TiMn (Pm-3m)
functional: r2SCAN meta-GGA
average Bader volume of Ti: 10.6 Å³
average Bader volume of Mn: 17.2 Å³

Ti₆MoBi₂ (P-62m)
functional: r2SCAN meta-GGA
ρλ along the worst axis: 40.1 ×10⁻¹⁶ Ω m²

Ba₂AgZn₅ (Cmcm)
functional: r2SCAN meta-GGA
mean Bader charge on barium atoms: 1.19 e
mean Bader charge on silver atoms: -0.80 e
mean Bader charge on zinc atoms: -0.31 e

Ni₂Pt₆Ga (C2/m)
functional: r2SCAN meta-GGA
zz component of the Ni electric-field-gradient tensor in its principal axis system: 2.41 ×10²¹ V/m²
nickel electric field gradient (EFG) asymmetry parameter: 0.78
unsigned quadrupole coupling constant (QCC) of Ni: 9.46 MHz
position of the highest-frequency peak in the nickel NQR spectrum: 5.18 MHz
zz component of the Ga electric-field-gradient tensor in its principal axis system: -5.26 ×10²¹ V/m²
gallium electric field gradient (EFG) asymmetry parameter: 0.58

RbKAgSb (P2₁/m)
functional: r2SCAN+rVV10
average Bader volume of Rb: 30.9 Å³
average Bader volume of K: 24.3 Å³
average Bader volume of Ag: 33.4 Å³
average Bader volume of Sb: 51.4 Å³

GeSb6Te10 (R-3m)
functional: r2SCAN+rVV10
elastic tensor component C11: 80.8 GPa
elastic tensor component C12: 19.1 GPa
elastic tensor component C13: 19.8 GPa
elastic tensor component C33: 36.8 GPa
elastic tensor component C44: 22.7 GPa
elastic tensor component C14: -11.4 GPa

V₁₁Rh (Immm)
functional: r2SCAN meta-GGA
ρλ along the worst axis: 8.03 ×10⁻¹⁶ Ω m²

Cs₃Br₂Cl (Immm)
functional: r2SCAN+rVV10
convex hull distance ΔE_hull: 44 meV per atom
atomization energy per atom: 3.21 eV/atom
ρ: 3.64 g/cm³

BaAgRhF₆ (P312)
functional: r2SCAN meta-GGA
elastic tensor component C11: 75.9 GPa
elastic tensor component C12: 62.0 GPa
elastic tensor component C13: 45.3 GPa
elastic tensor component C33: 51.0 GPa
elastic tensor component C44: 23.4 GPa
elastic tensor component C15: 5.0 GPa

Na2BeSnAs2 (P3m1)
functional: r2SCAN meta-GGA
d_NN(Be–As): 2.25 Å
d_NN(Sn–As): 2.65 Å
d_NN(Na–As): 3.02 Å

C₈H₁₈MnN₁₆O₆ (P-1)
functional: r2SCAN+rVV10
compression modulus: 26 GPa

Rb₄IrO₅ (I4)
functional: r2SCAN meta-GGA
magnitude of m_s(Ir) with SOC: 0.97 μ_B
magnitude of m_s(O) with SOC: 0.23 μ_B